| Compound | Case | Method | Remark | Rising-edge energy at 0.25 Mb in the O K-edge absorption spectrum [eV] | E<sub>centroid</sub> (O K-edge XAS, 528–548 eV) [eV] | Energy position of peak 1 of 4 in the O K-edge X-ray absorption near-edge structure [eV] | O K-edge NEXAFS peak energy (2nd peak out of 4) [eV] | Photon energy at the 3rd of 4 O K-edge absorption maxima [eV] | O K-edge XANES peak energy (peak 4 of 4) [eV] |
|---|---|---|---|---|---|---|---|---|---|
| low-density a-InGaZnO<sub>4</sub> (ρ = 5.53 g/cm³) | O atom (neighbours Ga at 1.87 Å (which has 4 O), Zn at 1.89 Å (4 O), In at 2.06 Å (5 O); 3.23 Å from the defect) at an O vacancy (charge 0; the missing O was bonded to 1 Ga and 3 Zn; nearest metals Zn at 1.7 Å, Ga at 1.8 Å, Zn at 2.2 Å, Zn at 3.3 Å and Zn at 3.5 Å), broadening width 1 eV, energies corrected to reproduce the experimental peak in ZnO | LAK with a full core hole on r2SCAN geometries | such values missed their lab check; a learned potential made the glass | 531.36 | 538.63 | 534.9 | 536.9 | 538.6 | 544.6 |